First-principles data

| Compound | Space group | System | Method | Remark | Result |
|---|---|---|---|---|---|
| the reactant complex of the gas-phase insertion IrCl(CO)3 + SiH2 → Ir(SiH2Cl)(CO)3 | - | singlet | ωB97X-D3(BJ) | - | Ir–Cl distance (bond broken in the reaction) 2.40 Å; iridium-chlorine bond order from Mayer analysis for the bond that the reaction breaks 0.64; Ir–Si distance (bond formed in the reaction) 2.23 Å; Mayer bond order of the Ir–Si bond formed in the reaction 1.24; Si–Cl distance (bond formed in the reaction) 3.10 Å; Mayer bond order of the Si–Cl bond formed in the reaction 0.12 |
| beta-Si3N4 | P63/m | B on Si's site next to C on N's site, charge +2, on the N site with 3 Si at 1.73 Å, atom: C with 1 N at 1.35 Å and 2 Si at 1.91 to 1.93 Å, part of the defect | r²SCAN | - | ground-state partial charge on carbon from Bader analysis -0.54 e |
| HCHO/Co(0001) | - | - | r2SCAN+rVV10//rev-vdW-DF2 | the same calculation in rev-vdW-DF2 missed its lab check | adsorption energy, with more negative values meaning stronger binding -1.34 eV; formation energy (gas-phase references: CH4, H2O, H2) 1.27 eV |
| the gas-phase ion-pair formation e⁻ + BH(NMe3) → BH⁻ + NMe3⁺ + e⁻ | - | - | PBE0-D3(BJ)//ωB97X-D3(BJ) | not checked against measurements; a ground state's spin is unsure | thermochemical reaction threshold ΔE(0 K) 8.38 eV |
| CH2C(CH2)NC(CH2)N adsorbed at the Ni-terminated (100) face of δ-Ni2Si, with axes b < a < c | - | - | rev-vdW-DF2 | - | net charge of the adsorbed species by Bader analysis -1.53 e; Δφ on adsorption at 1.05 nm² per adsorbate -0.12 eV; ω_max of the adsorbate (harmonic) 3066 cm^-1 |
| In-Ga-Zn oxide (amorphous, 1:3:2 metal atomic ratio) | - | Ga atom (with a share of the trapped electrons; neighbours O at 1.92, 1.93 and 2.01 Å; nearest metal Zn at 2.44 Å; 1.61 Å from the defect) at an O vacancy (charge 0; the missing O was bonded to 1 Ga and 3 Zn; nearest metals Zn at 1.4 Å, Ga at 1.6 Å, Zn at 2.0 Å, Zn at 2.0 Å and Ga at 3.1 Å) | r2SCAN ΔSCF | not checked against measurements; a learned potential made the glass | core-electron binding energy shift ΔCEBE of Ga 2p from the Ga mean in the defect-free film -0.20 eV |
| a rearranged form of hydroxylated hexagonal La2O3(0001), with OH, after replacing 7.5 OH per nm² by F | - | 1.20 nm² cell | r2SCAN+rVV10 | - | E_HOMO of the slab's top half (vs. vacuum level) -5.71 eV; E_CBM − E_vac for the slab's top half -1.49 eV |
| AlN (aluminium nitride) | - | substitutional phosphorus on the aluminum site (P_Al), charge -3, spin 1/2, about C1 symmetry, nucleus: Al with 4 N at 1.85 to 1.90 Å, 4.67 Å from the atom with the most spin | DD-PBE0 on HSE06 geometries | this charge is never the stable one; the isotropic part lacks core polarization | isotropic ²⁷Al HFCC 12.2 MHz; ²⁷Al anisotropic hyperfine constant b (A∥ = a + 2b) 1.15 MHz |
| molybdenite (moly disulfide) | P6_3/mmc | oxygen–vacancy defect pair (O_S–Va_S), 2H polytype, at the measured lattice, charge 0, atom: S with 3 Mo at 2.40 to 2.43 Å, 3.1 Å from the defect | r2SCAN ΔSCF | such values missed their lab check, which had only other elements | ΔEB(S 2p) relative to the perfect crystal 0.01 eV; S 2p BE shift due to initial-state effects, relative to the perfect lattice 0.06 eV; final-state contribution to the S 2p core-level shift relative to the perfect crystal -0.05 eV |
| splitting of an adsorbed P2 molecule into 2 P adatoms on Ru(10-15) | - | - | r2SCAN+rVV10//rev-vdW-DF2 | the same calculation in rev-vdW-DF2 missed its lab check; the saddle has no imaginary mode on a rigid slab | activation barrier relative to the adsorbed reactant 0.03 eV |
| adsorbed TaF2 + adsorbed H → adsorbed TaF + adsorbed HF on Si-terminated TaSi2(10-12) | - | - | rev-vdW-DF2 | this method missed its lab check; the saddle is only one stage's, and another may be higher; DFT didn't follow the whole path | transition-state energy relative to the separately adsorbed reactants 1.51 eV |
| InGaZnO4 in the amorphous state | - | In atom (bonded to 5 O; 3.35 Å from the defect) at interstitial H (charge -1; as a hydroxyl; nearest metals Ga at 2.7 Å, In at 2.8 Å, In at 2.8 Å, Zn at 2.9 Å and In at 2.9 Å) | r²SCAN | such values missed their lab check, which had only other elements; a learned potential made the glass; it may ionize in a larger cell; metals trap two of the electrons, and in HSE06 such forms are almost never as stable as charge +1 | ¹¹⁵In quadrupolar coupling constant C_Q -238 MHz; EFG asymmetry parameter η 0.78 |
| gaseous IrCl(NH2) | - | name: amidochloroiridium | ωB97M-V without VV10//ωB97X-D3(BJ) | a ground state's spin is unsure | net dipole moment 3.76 D |
| amorphous In-Ga mixed oxide with a molar In-to-Ga ratio of 3:1 | - | O atom (bonded to 4 In; 3.42 Å from the defect) at an O vacancy (charge +2; the missing O was bonded to 3 In and 1 Ga; nearest metals In at 2.4 Å, In at 2.4 Å, In at 2.7 Å, Ga at 3.0 Å and Ga at 3.5 Å) | LAK on r2SCAN geometries | such values missed their lab check; a learned potential made the glass; includes a lasting rearrangement of the glass | nuclear quadrupole coupling constant C_Q of ¹⁷O -1.97 MHz |
| cubic Al2LiRh | Fm-3m | (001) single crystal, transport along [110], fully diffuse surface scattering (p = 0) | r2SCAN + a Boltzmann size-effect model | not checked against measurements; its bulk resistivity comes from a calculation that missed its lab check | ρ(295 K) of a square wire, w = h = 5 nm 25.2 micro-ohm cm; ρ(295 K) of a square wire, w = h = 10 nm 16.7 micro-ohm cm; ρ(295 K) of a square wire, w = h = 20 nm 12.4 micro-ohm cm |
| bare C54-TiSi2(001) | - | O atom (bonded to Si and Ti of the surface) of reacted O2 (split into 2 × O (on Si and Ti)), coverage 0.64 per nm² | RPBE ΔSCF on r2SCAN+rVV10 geometries | its lab check passed, but had no case like this; the thin slab distorts; the surface is metastable, as it has a lower form; other products may be lower | oxygen 1s electron binding energy below the Fermi level after calibration against a single experimental peak 530.08 eV |
| Si (elemental silicon) | - | tin–tellurium defect pair (Sn_Si–Te_Si), charge +2, atom: Si with 3 Si at 2.34 to 2.35 Å and 1 Te at 2.60 Å, 2.6 Å from the defect | HSE06 ΔSCF on r2SCAN geometries | such values missed their lab check; one k-point can split like atoms by about 0.3 eV; the frozen core may make Si's shifts 10 to 20% too large | ΔEB(Si 2p) relative to the perfect crystal 1.33 eV |
| amorphous SiBCN network in which 8% of the atoms are hydrogen (simulation cell Si28B24N54C8H10) | - | reaction B-C + H2O → B-OH + H-C of one molecule with one B-C bond, for cleavage of one typical B–C bond of length 1.6 Å, B center bound to 2 N and 1 C, departing C bound to 4 B, angles at C of 108°, 118° and 119° to the bond | r2SCAN+rVV10 | not checked against measurements; the glass is a bond-switching model; this glass's gap and easiest reactions may be those of defects | energy of the pre-reaction complex relative to the gas-phase molecule and the bare glass -0.56 eV |
| antipolar orthorhombic Hf0.5Zr0.5O2 (Pbca) with 12.5 cat.% Al, 6.25 cat.% Si and charge-compensating oxygen vacancies (3.12% of O sites) | - | relaxed lattice parameters and positions (zero stress), one Hf13Zr13Al4Si2O62 SQS, no configurational averaging | r²SCAN | not checked against measurements | pseudocubic lattice parameter, shortest axis 4.966 Å; middle pseudocubic lattice parameter 5.069 Å; long-axis lattice parameter of the pseudocubic cell 5.168 Å |
| SiH2I2 on a (2×1)-O overlayer at threefold hollows on Mo(110), θ_O = 1/2 ML | - | adsorbed without dissociation, 0.89/nm² | r2SCAN+rVV10 | at best metastable, as a reacted form is lower in r2SCAN+rVV10 | substrate deformation energy E_def,sub 0.09 eV; E_def(adsorbate) 0.02 eV; adsorbate-surface interaction energy E_int at the adsorbed geometry -1.01 eV; nonlocal dispersion contribution to the adsorption energy -0.58 eV; ΔZPVE upon adsorption 0.01 eV; ω_max of the adsorbate (harmonic) 2292 cm^-1 |
| 4H-SiC | P63mc | Ti on C's site, 4H polytype, hexagonal (h) C site, charge +2, Ti relaxed off the site, like an interstitial beside a vacancy, no free-carrier scattering, 1e20 defects/cm³, averaged over directions | r2SCAN + T-matrix and Boltzmann transport | this method missed its lab check on dopants that give free carriers | κL (300 K, defect mass perturbation only) 265 W/mK |
| gas-phase dissociative electron attachment e⁻ + AlPhCl2 → AlCl2⁻ + Ph | - | - | r2SCAN-D4//ωB97X-D3(BJ) | not checked against measurements | thermochemical reaction threshold ΔE(0 K) 1.63 eV |
| interstitial H in amorphous In-Ga-O with an In/Ga atomic ratio of 1/2 | - | N = 180 atoms, sample 7 | DD-PBE0 + transition-state theory with r2SCAN prefactors | a learned potential made the glass; the activation energy is too high, to judge by measurements | activation energy of diffusion for the defect in the +1 charge state, 100–400 °C 1.29 eV; log₁₀(D₀ / cm² s⁻¹) for charge state +1, 100–400 °C -1.8 |
| monoclinic AlCu | C2/m | substitutional ruthenium on the copper site (Ru_Cu), Cu sublattice 4i, first neighbor Al, first-neighbor distance 2.38 Å, cell choice β = 125° | RPBE + defect scattering theory | not checked against measurements | Δρ0,avg/c in the dilute limit 11.7 μΩ cm per at.% |